ordered Mg₀.₂₅Cd₀.₂₅Zn₀.₅Te (P3m1), (112̄0) facet, film thickness 6.6 Å / vdW-DF2 / electron affinity 3.96 eV
Ti2RhNiSb2 (R3m), (11-20) surface, 8.4 Å film / HSE06 (remark: doubtful) / electron affinity 4.02 eV
La₃RhAu (Cmcm), (110) facet, film thickness 11.7 Å / HSE06 / work function 2.81 eV
WMoSeTe3 (Pmn21), sheet, 2 layers / HSE06 / calculated band gap 1.25 eV
YScSb (P4/nmm), (100) facet, film thickness 6.4 Å / HSE03 / calculated band gap 0.00 eV
LaCu₂P₂ (I4/mmm), (100) facet, film thickness 7.7 Å / PBEsol / density of states within about 0.2 eV of the Fermi level 0.313 states/eV per atom
MgLaIrSi₂ (I4̄m2) / N12 / lowest optical phonon at the zone centre (negative if imaginary) 122.9 cm⁻¹
RuIr2Co (Cm), (010) surface, 6.7 Å film / PET-OMat-S (machine-learned potential) / surface energy 2.78 J/m²
Ti3FeN (Cmcm) / PBEsol (remark: without LO-TO splitting) / top optical phonon 558 cm⁻¹
CaLa₂Zn (P4mm) / r2SCAN / density of states within about 0.4 eV of the Fermi level 1.128 states/eV per atom
ordered Sn₀.₃Ge₀.₃Si₀.₄ (Cm), neutral germanium vacancy (VGe) (next to 1 Ge and 3 Si), cell size N_atoms = 30 / r2SCAN / calculated gap between filled and empty levels 0.000 eV
D022 Pd₃In, tungsten substituting for palladium (WPd) (site 2 of 2), 1 in every 24 substituted / HSE06 / density of states within about 0.4 eV of the Fermi level 0.346 states/eV per atom
lead iron tantalate (I4/m) / r2SCAN+rVV10 (remark: not the ground state) / calculated band gap 1.31 eV
PtAg5 (P4/mmm), neutral Pt vacancy, 24-atom cell / HSE06 / density of states within about 0.4 eV of the Fermi level 0.266 states/eV per atom
BaNiSb (P2₁3) / PBEsol / bulk modulus 59 GPa
SrLa₄ (I4/mmm) / PBEsol / elastic constant C33 38.27 GPa / elastic constant C44 19.23 GPa / Poisson's ratio (Hill average) 0.224 / longitudinal speed of sound in a polycrystal 2.687 km/s / transverse speed of sound in a polycrystal 1.603 km/s / elastic Debye temperature 159.0 K
HfTi₂Ni₂Si₃ (Pm), neutral nickel antisite on the titanium site (NiTi) (9-fold site), cell size N_atoms = 32 / r2SCAN / density of states within about 0.4 eV of the Fermi level 0.733 states/eV per atom
Ba₄Ta₂O₉ (P6₃/m), indium substituting for tantalum (InTa), 1 in every 4 substituted / SevenNet-0 (machine-learned potential) / substitution energy 8.75 eV
ZrTi₄NbN₆ (P2/m), neutral niobium antisite on the titanium site (NbTi) (site 1 of 2), cell size N_atoms = 24 / MS1 / density of states within about 0.4 eV of the Fermi level 0.418 states/eV per atom
rhodium metal (Fm3̄m), neutral interstitial hydrogen (Hᵢ), cell size N_atoms = 27 / PBEsol / density of states within about 0.4 eV of the Fermi level 1.330 states/eV per atom
Y₂RuAgC (P4/mmm), nitrogen substituting for carbon (NC), 1 in every 6 substituted / r2SCAN / lattice constant a 4.973 Å / lattice constant c 3.870 Å / mean distance from the doped site to its 2 nearest neighbours 1.969 Å / change in volume per atom -0.704 %
paramontroseite vanadium dioxide (Pnma), ruthenium substituting for vanadium (Ru(V)), 25% Ru doping / MS-B86bl / density of states within about 0.4 eV of the Fermi level 0.450 states/eV per atom / spin polarisation near the Fermi level 49.06 % / net spin moment of the cell 3.002 μB / largest spin moment on one atom 1.126 μB
SrPdCuGe₂ (I4̄m2), (100) facet, film thickness 4.3 Å / BEEF-vdW / density of states within about 0.2 eV of the Fermi level 0.508 states/eV per atom
TaTi₂O₆ (P3̄1m) / SevenNet-0 (machine-learned potential) (remark: without LO-TO splitting) / top optical phonon 722 cm⁻¹
NbIn (I4/mmm), thallium substituting for indium (TlIn), 1 in every 12 substituted / r2SCAN / lattice constant a 9.987 Å / lattice constant c 3.431 Å / mean distance from the doped site to its 12 nearest neighbours 3.211 Å / change in volume per atom 0.399 %
CaPtP (P6₃/mmc) / SevenNet-l3i5 (machine-learned potential) (remark: without LO-TO splitting) / top optical phonon 244 cm⁻¹
ordered Hf₀.₂₅Zr₀.₇₅PtPd₂ (I4/mmm) / r2SCAN / density of states within about 0.4 eV of the Fermi level 0.450 states/eV per atom / energy of mixing from HfPtPd2 and ZrPtPd2 in the P4/mmm structure 1.004 meV/atom
LuScTaNbO8 (P2) / PBEsol / volume 11.9 Å³ per atom
Ba₃Pd₇In₂ (C2/m), zinc substituting for indium (ZnIn), 1 in every 6 substituted / r2SCAN / substitution energy 0.03 eV
akimotoite (MgSiO3) (R-3), Re substituting for Si, 1 in 8 / PBEsol (remark: doubtful: differences from other cells or methods may come from unequal k-meshes, smearings or other settings) / largest spin moment on one atom 1.595 μB
La5As3PSb (Cm) / PBEsol / density 6.120 g/cm³ / mean distance to the nearest neighbour 3.031 Å / lattice constant a 14.42 Å / lattice constant b 4.342 Å / lattice constant c 10.69 Å / β of the conventional cell 119.6 °
AlCl3, sheet / HSE06 / electron affinity 1.76 eV